Simulation summary

When tetragonal TlAgMnI4 [I-4] is calculated with r2SCAN+U+rVV10, the magnetization M is 0.00 μB/atom.
We ran r2SCAN+U on monoclinic CsPuCl4 [P21/c] and found that its magnetization M is 0.83 μB/atom.
When Li2CoP4O12 [C2/c] is calculated with r2SCAN+U, the magnetization M is 0.16 μB/atom.
We ran r2SCAN+U on monoclinic Mn2NbO3(PO4) [Cm] and found that its magnetization M is 0.00 μB/atom.
When monoclinic Tl2MnHf2S6 [C2/m] is calculated with r²SCAN, the magnetization M is 0.00 μB/atom.
We ran r2SCAN+U on orthorhombic Li5CrF8 [Cmmm] and found that its magnetization M is 0.21 μB/atom.
When tetragonal ordered Sr0.9375Ca0.0625 [P4/mmm] is calculated with r²SCAN, the magnetization M is 0.19 μB/atom.
We ran r²SCAN on orthorhombic Ti4AgIn [Cmmm] and found that its magnetization M is 0.00 μB/atom.
We ran r2SCAN+U on triclinic TlMnIn2O6 [P1] and found that its magnetization M is 0.00 μB/atom.
We ran r2SCAN+U on trigonal Na2Ba6Mn2Ta2O17 [P-3m1] and found that its magnetization M is 0.14 μB/atom.
When Y4In [I4/m] is calculated with r²SCAN, the magnetization M is 0.37 μB/atom.
We ran r2SCAN+rVV10 on monoclinic Ba4Bi2As [C2/m] and found that its magnetization M is 0.00 μB/atom.
We ran r2SCAN+U on monoclinic MoP2O7 [P21/c] and found that its magnetization M is 0.00 μB/atom.
When tetragonal Ce4US10 [I4/m] is calculated with r²SCAN, the magnetization M is 0.13 μB/atom.
When NiPtRhO6 [P-31c] is calculated with r2SCAN+U, the magnetization M is 0.11 μB/atom.
We ran r2SCAN+U on triclinic K2Fe(TeO4)2·2H2O [P-1] and found that its magnetization M is 0.00 μB/atom.
We ran r²SCAN on Ti2MnAl3 [P63/mmc] and found that its magnetization M is 0.00 μB/atom.
When Zr2MnNi2 [Immm] is calculated with r²SCAN, the magnetization M is 0.00 μB/atom.
When cubic NbWMn4 [F-43m] is calculated with r²SCAN, the magnetization M is 0.00 μB/atom.
When AgNiPdO4 [Imma] is calculated with r2SCAN+U, the magnetization M is 0.14 μB/atom.
We ran r²SCAN on monoclinic EuYSi2O7 [C2] and found that its magnetization M is 0.55 μB/atom.
When MgCrRh4Ga2 [P4/mmm] is calculated with r²SCAN, the magnetization M is 0.00 μB/atom.
We ran r²SCAN on rhombohedral CaLa2Ni6Pt3 [R-3m] and found that its magnetization M is 0.15 μB/atom.
When triclinic Th9PuO20 [P-1] is calculated with r2SCAN+U, the magnetization M is 0.13 μB/atom.